Simulation summary

DFT (LDA) predicts that zirconium oxide (ZrO2) (Pca2_1, #29) has a reciprocal of the direction-averaged inverse hole effective mass of 1.892 m₀. RPBE gives molybdic oxide (MoO3) (Pna2_1, #33) (+0.75% shear strain between [001] and [010]) (remark: doubtful) a reciprocal of the direction-averaged inverse hole effective mass of 3.553 m₀. DFT (LDA) gives ordered AlP0.5As0.5 (P3m1, #156) a reciprocal of the direction-averaged inverse hole effective mass of 0.321 m₀, a G_Hill of 44.20 GPa, a VRH Young's modulus of 112.5 GPa, a c11 of 150.2 GPa and a c12 of 53.45 GPa. DFT-PBE gives a 2D sheet of cuprous chloride (CuCl) (remark: doubtful) a reciprocal of the direction-averaged inverse hole effective mass of 3.368 m₀. DFT-r2SCAN gives Al2Ga3InN6 (Cm, #8) a reciprocal of the direction-averaged inverse hole effective mass of 0.656 m₀. optB88-vdW gives a 2D sheet of Sn3S2Se4 a reciprocal of the direction-averaged inverse hole effective mass of 0.449 m₀. AM05 gives Pb3Sn2TiO9 (Pm) (-0.8% biaxial strain in the (001) plane) a reciprocal of the direction-averaged inverse hole effective mass of 0.787 m₀. mBJ predicts that Ca2Cs3Cl7 (I4/mmm, #139) (remark: doubtful) has a reciprocal of the direction-averaged inverse hole effective mass of 3.362 m₀. DFT-PBE predicts that barium gallate (BaGa2O4) (Cc, #9) has a reciprocal of the direction-averaged inverse hole effective mass of 1.412 m₀. DFT-PBEsol gives ordered Ga0.5Al0.5N (P3m1, #156) (-1% biaxial strain in the (0001) plane) a reciprocal of the direction-averaged inverse hole effective mass of 0.602 m₀. DFT (LDA) gives AlB7N8 (Pmm2, #25) (remark: doubtful) a reciprocal of the direction-averaged inverse hole effective mass of 1.219 m₀. DFT-r2SCAN predicts that SnHfSr2O6 (I4/m, #87) (at 6 GPa) (remark: doubtful) has a reciprocal of the direction-averaged inverse hole effective mass of 2.059 m₀. DFT-PBEsol predicts that Rb4TiSe4 (P-43m) (remark: doubtful) has a reciprocal of the direction-averaged inverse hole effective mass of 5.138 m₀. DFT-PBEsol gives NbTaO5 (P2/m, #10) (+1.5% biaxial strain in the (001) plane) a reciprocal of the direction-averaged inverse hole effective mass of 2.043 m₀, a strain energy of 7.187 meV per atom and a direction-averaged in-plane stress σip (positive for tension) of 5.856 GPa. DFT-PBEsol gives BaSrSnTiO6 (Pmmm) (+1.5% uniaxial strain along [001], other dimensions held) (remark: doubtful) a reciprocal of the direction-averaged inverse hole effective mass of 1.084 m₀. DFT (LDA) predicts that InAlSb2 (P3m1) (-1.5% biaxial strain in the (0001) plane, other dimensions held) has a reciprocal of the direction-averaged inverse hole effective mass of 0.093 m₀. DFT (LDA) gives Zn4SSe2Te (Cm) a reciprocal of the direction-averaged inverse hole effective mass of 0.246 m₀. WC predicts that ordered Ga0.75Al0.25P0.75As0.25 (Cm, #8) (-1.5% uniaxial strain along [010]) has a reciprocal of the direction-averaged inverse hole effective mass of 0.194 m₀, a strain energy of 1.932 meV per atom and a uniaxial stress (tension positive) of -1.933 GPa. PBE+D3(BJ) predicts that a 2D sheet of Sb2OTe2 has a reciprocal of the direction-averaged inverse hole effective mass of 0.469 m₀. AM05+U predicts that Ba2SrTi3O9 (Cmmm) (remark: doubtful) has a reciprocal of the direction-averaged inverse hole effective mass of 1.095 m₀. r2SCAN+rVV10 gives LuSH (P4/nmm) a reciprocal of the direction-averaged inverse hole effective mass of 0.723 m₀, a G_Hill of 67.07 GPa, a VRH Young's modulus of 164.9 GPa, a c11 of 195.8 GPa and a c12 of 71.54 GPa. DFT-PBE gives Ba2TiSnO6 (Pmm2) (+0.5% biaxial strain in the (010) plane) (remark: doubtful) a reciprocal of the direction-averaged inverse hole effective mass of 1.138 m₀. vdW-DF-cx predicts that CdZnSnO4 (Pmma) (remark: doubtful) has a reciprocal of the direction-averaged inverse hole effective mass of 3.158 m₀. PW91 predicts that Ga2InN3 (Cm, #8) (-1% uniaxial strain along [010]) (remark: doubtful) has a reciprocal of the direction-averaged inverse hole effective mass of 0.186 m₀. DFT (LDA) predicts that ordered GeS0.125Se0.875 (Cm, #8) (-2.25% uniaxial strain along [010]) (remark: doubtful) has a reciprocal of the direction-averaged inverse hole effective mass of 0.413 m₀. DFT-PBEsol predicts that SnSi4Ge5 (I-4) has a reciprocal of the direction-averaged inverse hole effective mass of 0.120 m₀, a G_Hill of 50.66 GPa, a VRH Young's modulus of 124.1 GPa, a c11 of 133.7 GPa and a c12 of 41.12 GPa. PBE+D3 predicts that calcium carbonate (CaCO3) (Pnma, #62) (remark: doubtful) has a reciprocal of the direction-averaged inverse hole effective mass of 2.696 m₀. DFT (LDA) gives GeBi3SbTe7 (P3m1) a reciprocal of the direction-averaged inverse hole effective mass of 0.075 m₀. DFT-PBE predicts that Al4PAs3 (Cc) has a reciprocal of the direction-averaged inverse hole effective mass of 0.255 m₀, a max. Γ phonon freq. (computed cell) of 401.0 1/cm and a configurational energy relative to the ordered Cm structure containing 42% unlike pairs of 0.006 meV per atom. DFT-PBEsol gives hexagonal trisodium antimonide (+1.5% biaxial strain in the (0001) plane) a reciprocal of the direction-averaged inverse hole effective mass of 0.172 m₀, a strain energy of 1.316 meV per atom and a direction-averaged in-plane stress σip (positive for tension) of 0.823 GPa. DFT-PBE gives ordered Sc0.75In0.25N (P2_1/m, #11) a reciprocal of the direction-averaged inverse hole effective mass of 0.570 m₀. vdW-DF-cx gives ordered Al0.5Ga0.5Sb0.25As0.75 (Pm, #6) (remark: doubtful) a reciprocal of the direction-averaged inverse hole effective mass of 0.302 m₀.